{"compound": "TaW7", "space_group": "P2/m", "system": "-0.75% uniaxial strain along [001]", "method": "GGA-PBEsol", "density of states within about 0.2 eV of the Fermi energy [states/eV per atom]": 0.400, "E(ε) − E(0) [meV per atom]": 1.373, "uniaxial stress (tension positive) [GPa]": -3.060}
{"compound": "W7Co", "space_group": "C2/m", "method": "r2SCAN meta-GGA", "remark": "not the ground state", "density of states within about 0.2 eV of the Fermi energy [states/eV per atom]": 0.463, "spin polarisation in the vicinity of the Fermi level [%]": -5.28, "maximum spin magnetic moment on a single atom [Bohr magnetons]": 1.898}
{"compound": "YLuSbBi", "space_group": "R3m", "system": "using the YLuAsBi cell parameters", "method": "GGA-PBE", "density of states within about 0.2 eV of the Fermi energy [states/eV per atom]": 0.158, "mean Fermi speed [10⁵ m/s]": 7.876}
{"compound": "ZrWSi4", "space_group": "F222", "system": "using the TiWSi4 cell parameters", "method": "GGA-PBE", "density of states within about 0.2 eV of the Fermi energy [states/eV per atom]": 0.285}
{"compound": "GeSi4C", "space_group": "P3m1", "method": "LAK", "density of states within about 0.2 eV of the Fermi energy [states/eV per atom]": 0.028}
{"compound": "WMoN2", "space_group": "Pmm2", "system": "-2% uniaxial strain along [100]", "method": "GGA-PBEsol", "remark": "doubtful: the average over energy may be far from the value at the Fermi level itself, and can even change the other way", "density of states within about 0.2 eV of the Fermi energy [states/eV per atom]": 0.506}
{"compound": "AgCu3Ni2Sn2", "space_group": "Pmm2", "system": "uniaxial strain ∥ [100]: -0.75%", "method": "vdW-DF-C09", "density of states within about 0.2 eV of the Fermi energy [states/eV per atom]": 0.457}
{"compound": "MoWO5", "space_group": "Amm2", "system": "using the HfWO5 cell parameters", "method": "DFT-LDA", "density of states within about 0.2 eV of the Fermi energy [states/eV per atom]": 0.339}
{"compound": "Ag3Cu3Sn2", "space_group": "Pmm2", "method": "GGA-PBEsol", "density of states within about 0.2 eV of the Fermi energy [states/eV per atom]": 0.268}
{"compound": "Co3Sn2Te2", "space_group": "R-3m", "method": "r2SCAN meta-GGA", "density of states within about 0.2 eV of the Fermi energy [states/eV per atom]": 0.680}
{"compound": "Zr2VRu3Si3", "space_group": "Amm2", "method": "GGA-PBEsol", "density of states within about 0.2 eV of the Fermi energy [states/eV per atom]": 0.631, "spin polarisation in the vicinity of the Fermi level [%]": 14.49, "maximum spin magnetic moment on a single atom [Bohr magnetons]": 0.826}
{"compound": "eta2-AlCu", "system": "(100) in-plane biaxial strain of +2.4%", "method": "PBE+D4", "density of states within about 0.2 eV of the Fermi energy [states/eV per atom]": 0.222}